First-principles data

When Mn at the coincidence-site interface formed by Ru(0001) and 3C-SiC(111) with Si termination (most stable site, solute coverage 1 atom per 0.76 nm², 4:3 coincidence cell, 30° rotation, SiC strained 1.4% and 1.4%) is calculated with r²SCAN (remark: an idealized interface, with no sites tried inside the SiC), the shortest Mn-C distance from the solute is 2.64 Å, the shortest Mn-Ru distance from the solute is 2.66 Å, the shortest Mn-Si distance from the solute is 2.80 Å, the Bader charge of the Mn solute is 0.79 e, the Hirshfeld magnetic moment of the Mn solute is 3.63 μB and the Voronoi volume of the Mn solute is 14.5 Å³.